SOGGA predicts that O on the B site in YRh2NiB (#10) (1 of 6 replaced) (remark: doubtful: it includes the strain energy of another functional's geometry) has a ΔE_sub of 1.77 eV.

DFT (PBEsol) gives Sc on the Zr site (14-fold site) in Zr5Al2Sn (#69) (1 of 20 replaced) a ΔE_sub of 0.10 eV.